First-principles data

adsorbate-free monoclinic HfO2(-111), band of the Hf-N stretch of N bonded to two C and Hf (mixed with the torsion of CH3 bonded to N; one mode per cell) at the reacting site after the step SiMe2(NMe2)2 → SiMe2(NMe2)* + NMe2*, 1.3 nm² surface cell
functional: rev-vdW-DF2
remark: not checked against measurements; the product may have lower forms; less sure, as it couples to atoms that were held
infrared intensity (per cell, field normal to the surface): 2.6 km/mol

amorphous SiO2 slab bearing 4.1 OH per square nanometer of surface, band of the Si-O stretch of O bonded to Hf and Si (mixed with the symmetric Hf-O stretch of O bonded to Hf and Si; motion of the slab's own bonds; the higher in wavenumber of 2 such; one mode per cell) at the reacting site after the step (O)2HfCl2* + H2O → (O)2HfCl(OH)* + HCl (earlier: HfCl4 binds at O-H and loses Cl as HCl, then the grafted group loses Cl as HCl to another O-H), 1.5 nm² surface cell
functional: DFT (PBEsol)
remark: not checked against measurements; one small patch, and a learned potential made the glass; the product may have lower forms; rough, from few k-points
infrared intensity (per cell, summed over both in-plane directions): 290 km/mol

otherwise H-covered Si(001)-2×1, band of the antisymmetric Ge-H stretch of GeH3 bonded to Ge (mixed with the antisymmetric Ge-H stretch of GeH3 bonded to Si; 2 modes per cell) at the reacting site after the step Ge2H6(g) → GeH3* + GeH3* (at the two atoms of one dimer (bare Si and bare Ge)), 2.4 nm² cell
functional: DFT (PBEsol)
remark: not checked against measurements; the product may have lower forms; rough, from few k-points
infrared intensity (per cell, summed over both in-plane directions): 250 km/mol

bare Mo(110), band of the rock of CH3 bonded to two Mo and Pt (2 modes per cell) at the reacting site after the step Pt(MeCp)Me3 → Pt(MeCp)Me2* + Me*, 1.1 nm² cell
functional: rev-vdW-DF2
remark: not checked against measurements; other bonds also changed, which the equation doesn't show; the product may have lower forms
infrared intensity (per cell, field normal to the surface): 0.2 km/mol